First-principles data

According to r²SCAN, Sc<sub>2</sub>Co<sub>3</sub>Ir (No. 194) has a net spin moment of 0.00 μB per atom. At the r2SCAN+rVV10 level, HgCd2Te2S (Cmc21) shows an average volume per atom of 31.2 Å3/atom. At the r²SCAN level, Ni5Ga3 (Cmmm) shows a formation energy E<sub>f</sub> of the most favorable swap defect between two different elements of 0.79 eV. At the r²SCAN level, the TiW<sub>2</sub>O<sub>8</sub> (1 0 -4) surface (No. 13) shows a specific surface energy of 0.44 J/m2. According to r2SCAN with independent particles and HSE06's gap, at 193 nm, calcite-type AlBO<sub>3</sub> (No. 167) (gap: HSE06, wavelength: 193, thickness: 500) has a refractive index at 193 nm (for photon energies below the direct gap) of 1.85 and a birefringence Δn at 193 nm for a photon energy below the direct gap of 0.091. According to r2SCAN+rVV10, the Sb(N<sub>3</sub>)<sub>3</sub> (0 1 -1) surface (No. 2) has a specific surface energy of 0.22 J/m2. At the r²SCAN level, MgZnO2 (Pna21) shows a stabilisation energy of the self-trapped hole relative to the delocalised hole of 0.22 eV and a single-particle level of the hole polaron measured from the VBM of 0.76 eV. According to r²SCAN, Sr4Mg3Au (P4/mmm) has a bulk modulus of 24 GPa. According to r²SCAN, YBiRu2O7 (Imma) has an average volume per atom of 12.2 Å3/atom. According to r²SCAN, CaAl<sub>2</sub>S<sub>4</sub> (No. 70) has a density of 2.41 g cm⁻³, a ΔE vs. competing phases of -47 meV per atom and a cohesive energy of 4.65 eV/atom. According to r2SCAN+U+rVV10 (on a learned potential's structures, which DFT didn't relax again where its forces were small, with any size correction from that potential's own relaxations), Ga2MoO6 (P42/mnm) has an activation energy for oxygen migration by the vacancy mechanism along the most favourable path of 1.08 eV. According to r2SCANh, Sr<sub>16</sub>Y<sub>7</sub>Bi<sub>8</sub>RhO<sub>48</sub> (No. 2) has a net spin moment of 0.00 μB per atom. According to r²SCAN, the Ni<sub>3</sub>Ga<sub>7</sub> (2 1 1) surface (No. 229) (NSP calculation) has a work function φ of 4.38 eV. At the DD-r2SCANH with spin-orbit coupling level, tetragonal Y<sub>2</sub>Ge<sub>2</sub>O<sub>7</sub> shows a calculated bandgap of 7.32 eV. According to r2SCAN+D4, Ge<sub>8</sub>TeSe<sub>7</sub> (No. 2) has a density of 5.32 g cm⁻³ and a ΔE vs. competing phases of 27 meV per atom. According to r²SCAN, B2 ScRh (Pm-3m) has a G-modulus of 65 GPa and a modulus of elasticity of 171 GPa. At the r²SCAN level, Cr4Ni15Ga (P4/mmm) shows a formation enthalpy of -0.04 eV/atom. At the r2SCAN+rVV10 level, TlCaBr3 (Cmcm) shows a calculated bandgap of 4.05 eV. At the r2SCAN+rVV10 level, Sr<sub>2</sub>ZrN<sub>2</sub> (No. 164) shows a density of 5.02 g cm⁻³, a ΔE vs. competing phases of 116 meV per atom, a cohesive energy of 5.09 eV/atom and a density of states at the Fermi level of 0.35 per eV per atom. According to r²SCAN, the Zr<sub>3</sub>Zn<sub>3</sub>C (1 1 0) surface (No. 227) has a specific surface energy of 1.98 J/m2. At the r²SCAN level, the Na<sub>6</sub>UMo<sub>4</sub>O<sub>18</sub> (0 0 1) surface (No. 2) shows an IP of 7.29 eV. Measurements on Fe2O3 (R-3c) find a density of 5.2 g/cm³ (haematite) and a cohesive energy of 2404.3 kJ/mol (standard enthalpy of atomisation at 298 K). At the r²SCAN level, alpha-Fe<sub>2</sub>O<sub>3</sub> shows a density of 5.32 g cm⁻³ and a cohesive energy of 5.26 eV/atom. According to a search for hops corrected by DFT (r2SCAN+U+rVV10 and a learned potential, which alone relaxed some or all structures), LiFeCl<sub>4</sub> (No. 14) (remark: here with no correction for the supercell's size) has a migration barrier E<sub>m</sub> for 3D Cl diffusion by the vacancy mechanism of 0.894 eV. At the GGA-PBEsol level, Na2SnSe3 (P21/c) shows a G-modulus of 7 GPa and a modulus of elasticity of 18 GPa. According to r2SCAN+rVV10, MgCdTe2 (P-4m2) has a density of 4.79 g cm⁻³, a ΔE vs. competing phases of 3 meV per atom and a cohesive energy of 2.79 eV/atom. According to r2SCAN+rVV10, BaIrGa<sub>3</sub> (No. 74) has an average volume per atom of 21.9 Å3/atom. According to a search for surface states (r2SCAN), monoclinic SrNb<sub>2</sub>O<sub>6</sub> has a calculated extension of empty surface states into the gap from the conduction band edge of 0.00 eV, a calculated energy by which filled surface states extend into the bandgap of 0.44 eV and a calculated energy range of the band gap covered by surface states of 0.44 eV. In the lab, CaWO4 (I41/a) shows a static permittivity of 10 (ceramic, microwave frequency, sintered 1150 C). According to r2SCAN+U, CaWO4 (I41/a) has an ε(0) of 10.5. According to r2SCAN+U ΔSCF, scaled to measurement, Li<sub>4</sub>Sr<sub>3</sub>Si<sub>2</sub>N<sub>6</sub> (No. 12) has an estimated position of the lowest-energy 4f–5d absorption of trivalent cerium of 2.23 eV. According to r2SCAN+rVV10, without spin-orbit coupling, over all directions, Ta3O6N (Cm) has an electron effective mass of 0.89 m₀. At the r²SCAN level, V<sub>O</sub> (q = 0) in λ-MnO<sub>2</sub> shows a vacancy-induced Δμ<sub>tot</sub> of 0.00 μB. At the the study of a defect (r2SCAN, against HSE06's band edges) level, Na<sub>Y</sub> in YWN<sub>3</sub> (No. 15) shows a formation energy of the defect with the Fermi level at mid-gap, under growth conditions that favour it of 2.81 eV.